Computed values

Formula  Space group  Theory  Remark  Energy of mixing from CaTlSbCl6 and CaTlSbBr6 in the P312 structure [meV/atom]
CaTlSbBr5Cl  P1  HSE06  doubtful: it includes the strain energy of another functional's geometry  0.549